First-principles data

With r²SCAN, we obtain for AlAuSiO₄ in R3c, No. 161 a hydrostatic piezoelectric coefficient of 0.5 pC/N, a least principal strain coefficient in a field along the polar axis of -2.53 pC/N, a largest piezoelectric shear coefficient of 9.0 pC/N and a largest coupling of a shear thickness vibration of 5.0 %.
With r²SCAN, we obtain for the (0001) surface plane of Pr₄N₃ in R-3m, No. 166 a surface energy of 0.8 J/m2.
With r²SCAN, we obtain for the (130) surface of MnIrBr6 in C2/m a work function of 6.3 eV.
Calculations on Zn₃TeS₂ in Cc, No. 9 with AMSET without the carriers' screening of phonons (r²SCAN's bands fitted to HSE06's, with spin-orbit coupling) yield a share of polar phonons in the pure crystal's scattering of electrons at 300 K of 97 %, a ratio of the best axis's peak power factor with electrons at 300 K by AMSET to the worst axis's at that doping of 1.0, a peak power factor with electrons at 300 K by AMSET along the best axis of 2.9 μW/(cm K²), a conductivity with 10¹⁹ electrons per cm³ at 300 K by AMSET of 258 S/cm and a mobility with 10¹⁹ electrons per cm³ at 300 K by AMSET of 161 cm²/(V s).